Q: What does HSE06 give for PtErO$_2$ [R$\bar{3}$m] (on the lattice of ErNiO2)?
A: The net spin moment is 0.74 μB/atom.

Task: estimate the PBEsol result for MnEu$_2$H$_6$ [P$\bar{3}$m1].
Answer: formation energy from the elements -0.48 eV atom⁻¹

Q: What does PET-OMat-S+D3(BJ) (machine-learned potential) give for Cs4IrS4 [C2/m] (+1.5% uniaxial strain along [100]) (remark: not the ground state)?
A: The elastic strain energy is 0.544 meV atom⁻¹ and the stress along the uniaxial loading direction (positive for tension) is 0.263 GPa.

Task: estimate the PET-OMat-S (machine-learned potential) result for Ni$_2$Pd$_2$Co$_4$Fe$_{11}$Mn [I4mm].
Answer: average volume per atom 12.0 Å³/atom

Task: estimate the rev-vdW-DF2 result for B2 RhGa [Pm-3m].
Answer: electronic density of states near the Fermi level (within about 0.2 eV) 0.436 states/eV per atom and mean Fermi velocity ⟨v$_F$⟩ 4.286 10⁵ m/s

Task: estimate the r²SCAN-L result for Zn$_2$NiSc$_3$ [P4/mmm].
Answer: electronic density of states near the Fermi level (within about 0.2 eV) 0.722 states/eV per atom

Q: What does HSE12 give for CuCo$_3$W$_2$ [R$\bar{3}$m]?
A: The theoretical band-gap energy is 0.00 eV.

Q: What does r²SCAN give for orthorhombic ZnGeN$_2$ [Pna2$_1$] (+2.25% uniaxial strain along [100], other dimensions held)?
A: The reciprocal of the direction-averaged inverse hole effective mass is 0.471 m0, the elastic strain energy is 5.628 meV atom⁻¹ and the stress along the uniaxial loading direction (positive for tension) is 7.258 GPa.